First-principles data

Within HSE06+D3, tetragonal GaCsSi₂As₄ in I4̄m2, #119 is found to have a ρ of 4.85 g/cm^3 and an E_hull (compound itself excluded from the hull) of 119 meV per atom.

The (001) face of tetragonal HgMoTi₂ in P4/mmm, #123 was studied in r2SCAN+rVV10, where its specific surface energy equals 1.77 J/m².

rhombohedral Hf₅CN₄ in R3̄m, #166 was studied in r²SCAN, where its ρ equals 13.54 g/cm^3, its E_hull (compound itself excluded from the hull) equals 28 meV per atom, its atomization energy per atom equals 7.61 eV/atom and its density of states at the Fermi level equals 0.27 per eV per atom.

triclinic Ca₂CsCl₅ in P1̄, #2 was studied in r2SCAN+rVV10, where its bulk modulus B0 equals 15 GPa.

Within r²SCAN, orthorhombic BeZnO₂ in Pna2₁, #33 is found to have a bulk modulus B0 of 183 GPa.

Within r²SCAN, tetragonal Mo₂IrO₆ in P4₂/mnm, #136 is found to have an E_hull (compound itself excluded from the hull) of 140 meV per atom and a density of states at the Fermi level of 0.22 per eV per atom.

Within PBEsol, monoclinic GaY₄Te₃ in P2/c, #13 is found to have a shear modulus of elasticity of 35 GPa and an elastic modulus of 89 GPa.

In the lab, WSi2 (hexagonal, P6222) shows a band gap of 0.4 eV (film, from temperature dependence of resistivity, resistivity versus temperature). hexagonal WSi2 in P6222 was studied in HSE06, where its theoretical bandgap equals 0.42 eV.